r2SCAN molecular dynamics gives one impact of a neutral 15 eV Ar atom on free-standing single-layer graphene (incident along the normal, aimed at a point 0.1 Å from the highest C atom, on a line that passes 0.10 Å from C at the top and 1.36 Å from C at the top, slab at 0 K, depths below the host's highest atom, negative above it) (remark: one trajectory, not a mean) a potential energy gained by the system at time 1.3 fs of -0.03 eV, a potential energy gained by the system at time 8.9 fs of 0.18 eV, a potential energy gained by the system at time 16.8 fs of 2.00 eV, a potential energy gained by the system at time 28.6 fs of 8.46 eV, a potential energy gained by the system at time 70.2 fs of 6.36 eV and a potential energy gained by the system at time 98.8 fs of 6.49 eV.

r2SCAN molecular dynamics predicts that the recoil ejection of Si from the surface of rearranged form of amorphous Si3N4 with F and NH (kick along the outward normal to the Si atom, which has 4 Si-N bonds to the surface and lies 1.73 Å below the highest atom, 1.16 nm² cell at 0 K, one trajectory after a recoil of 18.44 eV) (remark: a learned potential made the glass) has a potential energy gained by the system at time 4.94 fs of 3.31 eV, a potential energy gained by the system at time 10.74 fs of 5.21 eV, a potential energy gained by the system at time 17.17 fs of 7.19 eV, a potential energy gained by the system at time 22.92 fs of 8.77 eV, a potential energy gained by the system at time 30.52 fs of 10.67 eV and a potential energy gained by the system at time 39.32 fs of 12.21 eV.

r2SCAN molecular dynamics predicts that one impact of a neutral 35 eV Ar atom on O/Mo(110) (2×1), θ = 0.5 ML, threefold-hollow adsorption (θ = 0°, aim point 0.1 Å from the topmost Mo atom, impact parameters 1.77 Å to O at 1.1 Å above the top and 1.78 Å to O at 1.1 Å above the top, T = 0 K, depth positive below the host's topmost atom and negative above) (remark: one trajectory, not a mean) has a potential energy gained by the system at time 128.8 fs of 18.42 eV and a potential energy gained by the system at time 380.8 fs of 10.52 eV.

r2SCAN molecular dynamics predicts that the recoil ejection of Cu from the surface of clean (100)-oriented copper surface (PKA: outermost Cu, 8 Cu-Cu bonds to the surface, recoil energy 6.872 eV at polar angle 25° from the outward normal, random unblocked azimuth, 1.01 nm² cell, 0 K, single MD trajectory) (remark: may be off, as the trajectory didn't conserve energy well) has a potential energy gained by the system at time 117.27 fs of 4.25 eV, a potential energy gained by the system at time 146.77 fs of 4.63 eV and a potential energy gained by the system at time 177.78 fs of 4.78 eV.

r2SCAN molecular dynamics predicts that the recoil ejection of HfCl3 from the surface of a-HfO2, initially bare, with O swapped for 2 Cl at 7.5 nm⁻² (HfCl3 launched as a whole with 4.456 eV along the outward normal, its Hf having 3 bonds to surface Cl and lying 1.39 Å below the outermost atom, 1.19 nm² surface cell, T = 0 K, single trajectory) (remark: a learned potential made the glass) has a potential energy gained by the system at time 266.04 fs of 1.58 eV, a potential energy gained by the system at time 317.03 fs of 1.80 eV, a potential energy gained by the system at time 377.03 fs of 1.80 eV, a potential energy gained by the system at time 437.03 fs of 1.98 eV, a potential energy gained by the system at time 497.03 fs of 2.21 eV and a potential energy gained by the system at time 560.03 fs of 2.30 eV.

r2SCAN molecular dynamics predicts that one impact of a neutral 35 eV Ar atom on rearranged form of amorphous Al2O3 with F (incident along the normal, aimed at a point 0.1 Å from the highest Al atom, on a line that passes 0.84 Å from F 1.3 Å above the top and 0.10 Å from Al at the top, slab at 0 K, depths below the host's highest atom, negative above it) (remark: one trajectory, not a mean; a learned potential made the glass) has a potential energy gained by the system at time 182.6 fs of 16.77 eV and a potential energy gained by the system at time 266.6 fs of 12.79 eV.

r2SCAN molecular dynamics gives the recoil ejection of F from the surface of bare TiN(100) modified by 3:1 F-for-N replacement (5.6/nm²) (10.77 eV primary knock-on atom F, 2.81 Å deeper than the outermost atom, 3 F–Ti bonds to the slab, directed along the normal toward vacuum, 0.71 nm² cell, 0 K, one simulation) a potential energy gained by the system at time 47.58 fs of 6.69 eV, a potential energy gained by the system at time 56.26 fs of 7.33 eV, a potential energy gained by the system at time 67.34 fs of 8.03 eV, a potential energy gained by the system at time 77.07 fs of 8.19 eV and a potential energy gained by the system at time 89.36 fs of 8.04 eV.

r2SCAN molecular dynamics gives the recoil ejection of Si(NH2) from the surface of rearranged form of α-cristobalite SiO2(101) with NH2 (kick along the outward normal to the group Si(NH2) as a whole, which has 3 Si-O bonds to the surface and whose Si lies 2.35 Å below the highest atom, 1.63 nm² cell at 0 K, one trajectory after a recoil of 25.7 eV) a potential energy gained by the system at time 5.1 fs of 2.98 eV, a potential energy gained by the system at time 10.35 fs of 7.77 eV, a potential energy gained by the system at time 16.9 fs of 12.23 eV, a potential energy gained by the system at time 24.75 fs of 14.95 eV, a potential energy gained by the system at time 33.48 fs of 16.78 eV and a potential energy gained by the system at time 43.61 fs of 18.02 eV.